{"compound": "Sb (0001)/1L SnS junction", "method": "r²SCAN+rVV10 with HSE06 band edges", "remark": "this method failed a lab check: a barrier's change between two contacts, against spectra", "n-type SBH [eV]": 1.091, "p-type SBH [eV]": 1.047}
{"compound": "crystalline Ag on amorphous Al2O3 with 4.5 O/nm² between them", "method": "r2SCAN", "remark": "a learned potential made the glass", "vacuum work function of the separated metal slab [eV]": 5.342, "work per unit area to separate the interface without relaxation [J/m2]": 1.778}
{"compound": "PtSn₂/Ge (111) interface", "method": "r²SCAN with HSE06 band edges", "remark": "this method failed its lab check", "n-type SBH [eV]": 0.74, "p-type SBH [eV]": -0.09}
{"compound": "AuSn/AlN (0001) interface", "method": "r2SCAN", "interfacial energy [J/m2]": 1.74}
{"compound": "W (100)/1L ZrSe₃ junction", "method": "r²SCAN+rVV10", "remark": "the sheet didn't stay whole", "energy per unit area to separate the interface into unrelaxed slabs [J/m2]": 4.645, "equilibrium interlayer distance deq [angstrom]": 1.895, "contact work function [eV]": 4.194, "vacuum level shift on adding the 2D layer [eV]": 1.081}
{"compound": "AlInAs₂ (112) [zincblende (110)] with a CdTe (110) overlayer", "method": "r²SCAN+rVV10 with HSE06 band edges", "ΔEv (CdTe relative to AlInAs₂) [eV]": -0.22, "ΔEc (CdTe relative to AlInAs₂) [eV]": -0.33}
{"compound": "Ga₀.₁₂₅Al₀.₈₇₅Sb/Ga₀.₉₃₇₅Al₀.₀₆₂₅Sb heterojunction grown on GaSb(001)", "method": "HSE06 + SOC", "ΔEc (Ga0.9375Al0.0625Sb relative to Ga0.125Al0.875Sb) [eV]": -0.398, "ΔEv (Ga0.125Al0.875Sb relative to Ga0.9375Al0.0625Sb) [eV]": -0.356, "theoretical energy gap of Ga0.125Al0.875Sb [eV]": 1.394, "theoretical energy gap of Ga0.9375Al0.0625Sb [eV]": 0.640}
{"compound": "Ca₀.₇Y₀.₃O₀.₈₄N₀.₂₁/GaN stack", "method": "r²SCAN with hybrid band edges", "remark": "a learned potential made the glass", "ΔEv (GaN relative to Ca₀.₇Y₀.₃O₀.₈₄N₀.₂₁) [eV]": -0.627}